Calculated properties

r²SCAN-L gives Zn3Au4Mn [P4/mmm, #123] (remark: not the ground state) a calculated bandgap energy of 0.00 eV.
PBEsol predicts that a thin (100)-oriented layer of CuLi5O4 (ca. 10 Å thick, in the ordered crystal's own setting, outermost Li sites occupied by Na) has an ionization energy of 2.23 eV.
HISS gives the (001) surface plane of In2CuLa [Cmcm, #63] (film 10.9 angstroms in thickness) a calculated bandgap energy of 0.00 eV.
rVV10 predicts that Pt3MnO8 [R-3m, #166] (remark: not the ground state) has a cell volume per atom of 12.0 Å³/atom.
r²SCAN predicts that La(W) in WC-type WN (doped with 25% lanthanum) has an electronic density of states near the Fermi level (within about 0.4 eV) of 0.317 states/eV per atom.
HSE06 gives S(i) (q = 0) in Zn2MgS3 [I-4m2, #119] (30-atom host supercell) a calculated largest energy gap near the Fermi level of 3.610 eV and a calculated electronic gap between occupied and empty levels of 3.610 eV.
PBEsol predicts that SnAlTi6C2 [Fm-3m, #225] has a longitudinal acoustic velocity (polycrystalline average) of 7.219 km s⁻¹, a polycrystalline transverse sound velocity of 3.965 km s⁻¹ and a Debye temperature from elastic constants of 539.8 K.
PET-OMat-S (machine-learned potential) gives Pt substituting for V in A15 V3Pd [Pm-3n] (1 in 24) a substitutional energy of -0.81 eV.
PET-MAD-S 1.6 (machine-learned potential) gives V(Al) (q = 0) (next to 6 Al, 2 Cu and 4 Ta) in Al5CuTa2 [P4/mmm, #123] (supercell size: 32 atoms, reference: pure elements) a formation enthalpy of 3.10 eV.
r²SCAN gives Cd(Sc) in GaSc3O6 [R-3, #148] (substitution level 1/12) a substitutional energy of 8.47 eV.
r²SCAN gives Sc(Co) in L21 AlCo2Mn (substitution level 1/16) a lattice parameter a of 5.734 Å, a mean distance between the dopant and its 8 nearest neighbours of 2.611 Å and a ΔV/V (per-atom volumes) of 3.933 %.
HSE06 gives Rh(Zn) in cubic spinel Ga2ZnO4 (doped with 25% rhodium) a lattice parameter a of 8.393 Å, a mean distance between the dopant and its 4 nearest neighbours of 2.082 Å and a ΔV/V (per-atom volumes) of 2.062 %.
MACE-MPA-0 (machine-learned potential) predicts that Cu(Au) in SnAuPt6 [P4/mmm, #123] (substitution level 1/4) has a substitutional energy of -0.53 eV.
rVV10 predicts that BaSrSI2 [P1] (remark: doubtful) has a m_e* of 0.81 m₀.
PBEsol gives the (010) surface plane of CoMoNbTi [Imm2, #44] (film 8.5 angstroms in thickness) a vacuum work function of 4.26 eV.
MACE-MPA-0 (machine-learned potential) gives V(Co) (q = 0) in CoIr2Ru [I-4m2, #119] (supercell size: 32 atoms, reference: pure elements) a formation enthalpy of 1.86 eV.
HSE03 predicts that Sc(Hf) in Ru3HfC [Pm-3m, #221] (substitution level 1/8) has an electronic density of states near the Fermi level (within about 0.4 eV) of 0.234 states/eV per atom.
HSE12s predicts that the (100) surface plane of Ti2HfSi2 [P4/mbm, #127] (film 3.4 angstroms in thickness) has an electronic density of states near the Fermi level (within about 0.2 eV) of 1.023 states/eV per atom.
LDA predicts that GaTa2C MAX phase has an electronic density of states near the Fermi level (within about 0.4 eV) of 0.363 states/eV per atom.
LDA predicts that a thin (100)-oriented layer of PdNb (ca. 9 Å thick, in the ordered crystal's own setting, outermost Nb sites occupied by Ta) has a calculated bandgap energy of 0.00 eV.
PBEsol predicts that Sn6Cu2Au3Co [C2/m, #12] has a Debye temperature from elastic constants of 231.2 K.
PBEsol gives Co4ScLa3Ge2Si2 [I4mm, #107] (remark: doubtful: it relaxed to a cell whose proportions differ from the given one's by over 8%) a cell volume per atom of 18.5 Å³/atom.
TM gives Pt7Au2 [P-31m] (remark: doubtful: it includes the strain energy of another functional's geometry) a ΔE_f of 0.05 eV per atom.
PBEsol gives the (10-10) surface plane of Co2CdF6 [P-31m, #162] (film 4.5 angstroms in thickness) a surface energy of 0.73 J/m².
PBE0-1/3 predicts that PtSeO4 [Cmcm, #63] has a calculated bandgap energy of 3.17 eV.
r²SCAN-L gives Bi(Si) in Mn5Si3-type Nb5Si3 (doped with 16.7% bismuth) (remark: doubtful: the average over energy may be far from the value at the Fermi level itself, and can even change the other way) an electronic density of states near the Fermi level (within about 0.4 eV) of 0.578 states/eV per atom.
r²SCAN+D3(BJ) predicts that Sr2RhGa [R3m] has a ΔE_f of -0.50 eV per atom.
When MgCu2 (Fd-3m) is measured, the density is 5.7924 g/cm³ (single crystal, 200 K). r²SCAN gives MgCu2 [P63/mmc] a lattice parameter a of 4.943 Å, a c of 7.967 Å, a volumetric mass density of 5.965 g/cm^3, an average distance from each atom to its closest neighbor of 2.578 Å and a shortest interatomic distance of 2.434 Å.
PBEsol gives a 2D form of ReNb3Se8 a lattice parameter a of 3.360 Å, a b of 11.65 Å and a z_max − z_min of the atomic positions of 3.374 Å.
r²SCAN+rVV10 gives PtSrTeO6 [P312, #149] a calculated direct gap E_g,dir of 2.831 eV.
HSE06 predicts that Ga(Co) in C15 Co2Ti (doped with 25% gallium) (remark: doubtful: the average over energy may be far from the value at the Fermi level itself, and can even change the other way) has an electronic density of states near the Fermi level (within about 0.4 eV) of 0.527 states/eV per atom.
PET-OMat-S+D3(BJ) (machine-learned potential) predicts that the (100) surface of In3Al2P2As3 [Imm2] (8.2 Å film) has a surface energy of 0.80 J/m².